Calculated properties

DFT-r2SCAN run on rutile SnO2 (P4_2/mnm), As_Sn defect, q = +1 finished: As–O interatomic distance (4 closest O neighbours) = 1.88 Å, harmonic arsenic–oxygen stretch constant for the 4 closest oxygen atoms = 4.6 eV/Å², interatomic distance r between As and its 5th–6th closest O atoms = 1.89 Å, bond-stretching force constant k between As and its 5th through 6th closest O atoms = 3.0 eV/Å²
DFT-r2SCAN run on monoclinic ZrO2, As_Zr defect, q = -1 finished: As–O interatomic distance (2 closest O neighbours) = 1.83 Å, harmonic arsenic–oxygen stretch constant for the 2 closest oxygen atoms = 10.4 eV/Å², separation between arsenic and its 3rd closest neighbouring oxygen atom = 1.87 Å, As–O stretching force constant for the 3rd nearest O atom = 8.9 eV/Å², 4th shortest As–O interatomic distance = 2.58 Å, bond-stretching force constant k between As and its 4th closest O atom = -0.9 eV/Å²
DFT-PBEsol run on wurtzite ZnO, As_Zn defect, q = +3 finished: As–O interatomic distance (4 closest O neighbours) = 1.74 Å, harmonic arsenic–oxygen stretch constant for the 4 closest oxygen atoms = 20.3 eV/Å²
DFT-r2SCAN run on bixbyite In2O3 (Ia-3), As_i defect, q = +3 finished: As–O interatomic distance (3 closest O neighbours) = 1.81 Å, interatomic distance r between As and its 4th–6th closest O atoms = 2.67 Å